[r2SCAN+rVV10] cubic TiW (100) [bcc (100)] on a rhombohedral GeTe (11-20) substrate: shortest nearest-neighbor distance across the interface = 2.46 angstrom, interface dipole (ID) = -0.66 eV
[r2SCAN+rVV10] monoclinic Al2O3 (100) on a hexagonal WC (10-10) substrate (remark: this method missed its lab check): total (electronic + ionic) out-of-plane dielectric constant of the film = 8.11
[r2SCAN+rVV10 with HSE06 band edges] Tl(0001) on Al2O3(11−20) (corundum structure): electron injection barrier = 2.53 eV
[DFT-r2SCAN] (212)-oriented NiGe contact on (001)-oriented germanium, with tin substituted for germanium at the interface, 1.55×10¹⁴ per cm² (remark: the contact is strongly strained; an idealized interface; this method failed its lab check): substitutional impurity energy in the bulk of the germanium, referenced to the principal interfacial site = 0.41 eV, ΔE (substituting for Ge in Ge atomic layer 7, with respect to the main interfacial site) = 0.39 eV, dopant energy on the Ge lattice site in the third Ge atomic layer from the interface, relative to the primary interface site = 0.12 eV, substitutional impurity energy in the second atomic plane of germanium, referenced to the principal interface site = 0.02 eV, site energy w.r.t. the main interface site (substitutional, 1st Ge atomic layer) = 0.00 eV, site energy for Ge-site substitution in the third atomic plane of NiGe (referenced to the main interfacial site) = 0.04 eV
[HSE06 with spin–orbit coupling] Al0.375Ga0.625As/Al0.75Ga0.25As0.9375Sb0.0625 on GaAs(110): CBO (Al0.75Ga0.25As0.9375Sb0.0625 relative to Al0.375Ga0.625As) = -0.102 eV, VBO (Al0.375Ga0.625As relative to Al0.75Ga0.25As0.9375Sb0.0625) = 0.060 eV, calculated band gap of Al0.375Ga0.625As = 1.811 eV, calculated band gap of Al0.75Ga0.25As0.9375Sb0.0625 = 1.768 eV
[r2SCAN+rVV10] tetragonal HfO2 (001) (distorted by relaxation) on a cubic TaC (100) substrate (remark: an idealized interface; this method failed its lab check): relaxed-ion interfacial 1/C = 0.2 m²/F, relaxed-ion EOT penalty = 0.1 angstrom
[DFT-r2SCAN] interface between Rh2Ge and InAs (110): areal energy density of the interface = 0.83 J/m²
[r2SCAN+rVV10 with HSE06 band edges] Hf-ended SrHfO3 (101)/K (110) interface: electron injection barrier = 0.88 eV
[r2SCAN+rVV10] diamond-type C (001)/Sb (0001) interface (remark: this method failed its lab check): separation work = 1.45 J/m², work of adhesion (limited to the metal's work of cohesion) = 0.60 J/m², angle of contact = 0 deg [experiment: Sb on C (graphite): work of adhesion 0.08 J/m² (liquid metal, contact angle)]
[r2SCAN+rVV10] tetragonal IrO2 (110) on a cubic Al (100) substrate: ideal work of separation (W_sep) = 3.73 J/m², shortest nearest-neighbor distance across the interface = 1.78 angstrom, work function of IrO2 minus that of Al = 1.67 eV
[r2SCAN+rVV10] polar orthorhombic hafnia-type ZrO2 (210)/Ni (001) interface: interlayer distance at the interface = 1.48 angstrom
[r2SCAN+rVV10 with HSE06 band edges] GaN (11−20)/Pt (001) interface: electron injection barrier = 1.60 eV [experiment: Pt on GaN: Schottky barrier for electrons 1.08 eV]
[r2SCAN+rVV10 with HSE06 band edges] VTe2/MoTe2 monolayer contact (remark: this method failed a lab check: a barrier's change between two contacts, against spectra): electron injection barrier = 0.981 eV, hole injection barrier = 0.395 eV
[r2SCAN+rVV10] tetragonal BaTiO3 (100) on a hexagonal CuAlO2 (10-10) substrate: ideal work of separation (W_sep) = 1.00 J/m², shortest nearest-neighbor distance across the interface = 1.92 angstrom, interface dipole (ID) = -0.57 eV
[r2SCAN+rVV10] R-3c Al2O3(0001) on Im-3m Nb(111) (remark: an idealized interface; this method failed its lab check): relaxed-ion interfacial 1/C = 0.3 m²/F, relaxed-ion EOT penalty = 0.1 angstrom
[r2SCAN+rVV10] P63/mmc Ru(10-11) on F-43m BN(110): shortest nearest-neighbor distance across the interface = 2.03 angstrom, interface dipole (ID) = -0.23 eV